Simulation summary

When the reaction Si-O + H2 → Si-H + H-O of one molecule with one Si-O bond in Al$_2$SiO$_5$ in non-crystalline form (for a representative 1.64 Å bond between the Si under attack (bound to 4 O) and the leaving-group O (bound to 1 Si and 2 Al, at 128° and 132° to the bond)) is calculated with r²SCAN+rVV10 (remark: barely checked against measurements; a learned potential made the glass; other bonds change too; probably about 0.2 eV too low, to judge by coupled cluster on molecules; the search is unsure in glasses with a metal), the reaction barrier measured from the free molecule and the empty glass is 2.76 eV and the activation energy relative to the molecule's lowest-energy state next to the bond is 2.68 eV.

When the reaction Hf-O-H* + SiCl4 → Hf-O-SiCl3* + HCl (next cycle's ligand exchange; following O-H* + HfCl4 → O-HfCl3* + HCl and then O-HfCl3* + H2O → O-HfCl2(OH)* + HCl and then O-HfCl2(OH)* + H2O → O-HfCl(OH)2* + HCl and then O-HfCl(OH)2* + H2O → O-Hf(OH)3* + HCl; the grafted Hf is bonded to one O and one OH of the surface) on α-cristobalite SiO$_2$(101) with 4.9 single Si-OH groups per nm² (cell cross-section 1.63 nm² parallel to the surface) is calculated with ωB97M-V//r²SCAN+rVV10 (remark: r2SCAN+rVV10 missed its lab check on barriers), the transition-state energy relative to the separated reactants is -0.20 eV.

We ran PBE0-D3(BJ) on r²SCAN+rVV10 geometries on the reaction Si-O + NH3 → Si-NH2 + H-O of one molecule with one Si-O bond in CaMgSi$_2$O$_6$ in non-crystalline form (for a representative 1.68 Å bond between the Si under attack (bound to 4 O) and the leaving-group O (bound to 2 Si and 1 Ca, at 89° and 124° to the bond)) (remark: barely checked against measurements; a learned potential made the glass; other bonds change too; probably about 0.2 eV too low, to judge by coupled cluster on molecules; the search is unsure in glasses with a metal; the highest of 2 saddles; includes a lasting rearrangement of the glass) and found that its reaction barrier measured from the free molecule and the empty glass is 2.09 eV.

We ran HSE06-D3(BJ)//r²SCAN+rVV10 with a ωB97M-V cluster correction on the etch step (*Ge)2(*GeH)Ge(NH2) + HCl(g) → (*Ge)2GeCl(NH2) + *GeH2 (HCl breaking the Ge-Ge dimer bond) on hydrogen-passivated Ge(100)-2×1 surface with one hydrogen atom on each dimer atom (computational cell spanning 1.28 nm² in the surface plane) (remark: r2SCAN+rVV10 missed its lab check on barriers; a higher saddle may lie on the way) and found that its transition-state energy relative to the separated reactants is 1.08 eV and its reverse barrier height is 1.86 eV.

When the reaction La-O + H2 → La-H + H-O of one molecule with one La-O bond in La$_2$Si$_2$O$_7$ in non-crystalline form (one site selected for a low-lying transition state and product, d(La–O) = 2.36 Å, ∠La–O–La = 109° and 110° involving this bond, attacked La with 7 O neighbors, leaving O with 3 La) is calculated with rev-vdW-DF2 on r²SCAN+rVV10 geometries (remark: barely checked against measurements; a learned potential made the glass; probably about 0.2 eV too low, to judge by coupled cluster on molecules; the search is unsure in glasses with a metal; the attacked bond doesn't fully break), the reaction barrier measured from the free molecule and the empty glass is 0.42 eV.